DFT results

| formula | system | functional | principal component of A(¹⁷O) with the smallest absolute value [MHz] | intermediate-magnitude principal value of the ¹⁷O hyperfine tensor [MHz] | ¹⁷O HFC principal value Aii (greatest in magnitude) [MHz] | core-polarisation term of the isotropic ¹⁷O HFCC [MHz] |
|---|---|---|---|---|---|---|
| monoclinic hafnia | Li interstitial complexed with a Lu substitutional on Hf (Li_i–Lu_Hf), charge +1, spin 1/2, about C1 symmetry, nucleus: O with 3 Hf at 2.04 to 2.17 Å, 2.72 Å from the atom with the most spin | DFT-HSE06 | 0.17 | 0.58 | -35.4 | 10.1 |